Computed values

hydroxylated ZrO2(-111) (monoclinic) bearing 2.3 terminal OH/nm², 2.3 bridging OH/nm² and 2.3 H2O/nm², etch step *Zr + *OH + HF(g) + NH3(g) → *Zr-F + H2O(g) + NH3(g) (HF turning OH into H2O, with NH3 as the proton's relay), 1.33 nm² supercell by r²SCAN+rVV10 (remark: not checked against measurements; the product is barely a minimum) => reaction energy (from the separated reactants to the adsorbed products, before desorption) -2.15 eV
the reaction H2* → 2 H* on Al-terminated RuAl(100) precovered with 3.7 N(CH3)2 per nm², 1.07 nm² cell by harmonic transition-state theory on optB88-vdW//rev-vdW-DF2 (remark: the same calculation in rev-vdW-DF2 missed its lab check on clean surfaces' barriers; the layer rearranges into a lower form than its reference; the layer has a lower arrangement that the search missed; counts from the reactant's rearranged layer) => log10 of the forward rate constant in s⁻¹ (200 °C) -0.2, log10 of the forward rate constant in s⁻¹ (300 °C) 1.5, log10 of the forward rate constant in s⁻¹ (400 °C) 2.6
hydroxylated (010) surface of β-Ga2O3 with terminal and bridging OH densities of 5.8 and 5.8 nm⁻², respectively, reaction O-GaEt2* + H2O2 → O-GaEt(OEt)* + H2O (oxidant's insertion; following O-H* + GaEt3 → O-GaEt2* + C2H6; the grafted Ga is bonded to one O and one OH of the surface), surface cell area 1.37 nm² by transition-state theory on rev-vdW-DF2//r²SCAN+rVV10 (remark: not checked against measurements; a higher saddle may lie on the way; a lower path may exist; a structure isn't fully relaxed; the barrier may be largely the molecule's release from another site) => log10 of the rate of crossing the barrier in s⁻¹ (from the gas at 1 Torr, per free site, 200 °C) 0.3, log10 of the rate of crossing the barrier in s⁻¹ (from the gas at 1 Torr, per free site, 300 °C) 0.5, log10 of the rate of crossing the barrier in s⁻¹ (from the gas at 1 Torr, per free site, 400 °C) 0.6, log10 of the rate constant of crossing the barrier in s⁻¹ (from the adsorbed state, 100 °C) -0.3, log10 of the rate constant of crossing the barrier in s⁻¹ (from the adsorbed state, 200 °C) 2.6, log10 of the rate constant of crossing the barrier in s⁻¹ (from the adsorbed state, 300 °C) 4.5
ZrO2 in the polar orthorhombic (Pca2₁) phase with anion-site C (1.56%) and compensating vacancies on 1.56% of the O sites, Zr32CO62 periodic cell, no epitaxial constraint, relaxed lattice by r²SCAN+rVV10 => mean static permittivity (at fixed strain) 27.3, static permittivity along the long axis a (at fixed strain) 21.4, static permittivity along b (at fixed strain) 29.0, static permittivity along the polar axis c (at fixed strain) 31.6
ZrO2/SiO2 bilayer on (001) silicon, O atom (bonded to 2 Si at 1.63 to 1.64 Å with an angle of 166°; 2.8 Å from the defect's centre; 2.8 Å into the amorphous SiO2 from the Si/SiO2 interface at the channel's upper face) at interstitial H (charge 0; spin moment 1 μB; 1.3 Å into the amorphous SiO2 from the Si/SiO2 interface at the channel's upper face) in a stack by PBEsol ΔSCF on HSE06 geometries (remark: atoms' shifts narrowly missed their lab check; one small model of the interface; the mean of any spin-split line) => core-level O 1s binding-energy shift (relative to the same atom without the defect) -0.03 eV
WN (space group Pm-3m), carbon at an interstitial site, P_CH4 = P_H2 = 1 bar, solid solution only, compounds not considered by RPBE on rescaled r²SCAN geometries (remark: not checked against measurements; beyond the dilute limit, so only a formal value) => log10 of the solubility in C atoms per host atom (800 °C) -1.8
Al(Me-amd)(C2H5)2 adsorbed on Al/Co-terminated CoAl(110), Me-amd: N,N'-dimethylacetamidinate by r²SCAN+rVV10//rev-vdW-DF2 (remark: the same calculation in rev-vdW-DF2 missed its lab check on binding energies; the slab's lower magnetic state isn't used) => harmonic free energy of adsorption at 10 Pa (300 °C) -0.20 eV, harmonic free energy of adsorption at 10 Pa (400 °C) 0.15 eV
O interstitial defect in the vicinity of the monoclinic HfO2(001)/a-SiO2 interface, 0.1 Å from interface 2 in a-SiO2, bonded to 2 Si for q = 0 and to 2 Si for q = -2 by HISS (remark: one site in one model; includes a wider rearrangement of the stack; the defect moves or rebonds away from this site; its depth differs with its charge; the same calculation in HSE06 missed its lab check) => effective correlation energy U (charge -1) -1.91 eV
Si(110) with one H on each top Si atom, etch step (*Si)(*SiH)SiCl2 + Cl(g) → (*SiH)SiCl3 + *Si• (Cl• breaking the Si-Si back bond; once the site has reacted with 1 HCl), surface unit cell of 1.25 nm² by HSE06-D3(BJ)//r²SCAN+rVV10 (remark: not checked against measurements; other bonds change too; without the halogen atom's spin-orbit coupling) => reaction energy (from the separated reactants to the product) -3.00 eV
Si (Fd-3m) with N on 0.463% of the Si sites (2.3×10²⁰ cm⁻³), periodic array of neutral dopants, at the undoped r2SCAN lattice, site symmetry 3m, no spin-orbit coupling by LAK on r²SCAN geometries (remark: not checked against measurements; another form is close in energy, and other methods may prefer it) => shift on doping of the lowest level into which the conduction band edge splits (minority spin) -0.064 eV, spectral weight of the lowest level into which the conduction band edge splits (minority spin) 36 %, shift on doping of the second-lowest level into which the conduction band edge splits (minority spin) 0.013 eV, spectral weight of the second-lowest level into which the conduction band edge splits (minority spin) 48 %, shift on doping of the third-lowest level into which the conduction band edge splits (minority spin) 0.188 eV, spectral weight of the third-lowest level into which the conduction band edge splits (minority spin) 14 %
bare aluminum (111) substrate, band of the Hf-N stretch of N bonded to two C and Hf (mixed with the rock of CH3 bonded to N; 2 modes per cell) at the reacting site after the step Hf(NMe2)4 → Hf(NMe2)3* + NMe2*, 1.1 nm² supercell by rev-vdW-DF2 (remark: the product may have lower forms) => mean length of the stretching bonds 2.038 Å
amorphous phase of WO3, reaction W-O + HF → W-F + H-O of one molecule with one W-O bond, one typical bond, r = 1.93 Å, θ(W–O–W) = 109°, nearest neighbors of attacked W: 6 O, of leaving O: 2 W by r²SCAN on r²SCAN+rVV10 geometries (remark: the same calculation in r2SCAN+rVV10 missed its lab check on reaction energies; a learned potential made the glass; its cells are open ones, with large voids; the search is unsure in glasses with a metal; the attacked bond doesn't fully break) => reaction energy (from the free gas and the empty glass, negative if favourable) -0.20 eV
TiN(100) (clean surface), surface Ti atom (bonded to H and 5 N; 0.1 Å above the adsorbate-free surface's top heavy atom; one of 2 alike) beside the adsorbed product of the step H2 → H* + H* (H2 dissociates at a bond to H), coverage 0.86 × 10¹⁴ cm⁻² by PBEsol ΔSCF on r²SCAN+rVV10 geometries (remark: its lab check passed, but had no case like this; its calibration, in a metal, may not carry over; the product may have lower forms) => core-level Ti 2p3/2 binding energy (from the Fermi level, calibrated to one measured line) 454.87 eV
reaction AlH(CH3)2* → Al(CH3)2* + H* on Al-terminated γ-TiAl(110) precovered with 8.8 Cl per nm², 1.37 nm² surface supercell by r²SCAN+rVV10//rev-vdW-DF2 (remark: this method puts whole depositions too far uphill; the surface itself rearranges; the layer rearranges into a lower form than its reference; it may split as it lands; an adsorbed state may be short-lived; the layer has a lower arrangement that the search missed; the search may have missed a lower arrangement of the layer; may include a further rebuilding of the surface; the layer is metastable; the slab's lower magnetic state isn't used) => reaction energy (each species adsorbed separately) -0.08 eV
Ni2Si (space group Pnma), lanthanum atom occupying a nickel lattice site, most stable of the symmetry-inequivalent sites, chemical-potential limits from the pure elements or the onset of spontaneous vacancies, other compounds neglected by PBEsol on r²SCAN geometries (remark: not checked against measurements) => solution energy (Ni-rich, La from bulk La) 4.40 eV, solution energy (Si-rich, La from bulk La) 3.46 eV
amorphous gallium zinc oxide with an atomic Ga:Zn ratio of 1:2, H atom (neighbours Ga at 1.54 Å (which has 3 O); nearest O at 2.68 and 2.71 Å) at an O vacancy holding one H (charge -1; as H on metal; the missing O was bonded to 1 Ga and 3 Zn; nearest metals Zn at 1.8 Å, Zn at 1.9 Å, Zn at 1.9 Å, Ga at 2.3 Å and Zn at 3.2 Å) by r²SCAN (remark: such values missed their lab check, which had only other elements; a learned potential made the glass; metals trap two of the electrons, and in HSE06 such forms are almost never as stable as charge +1) => quadrupole coupling C_Q of ²H 0.080 MHz, field-gradient asymmetry η 0.04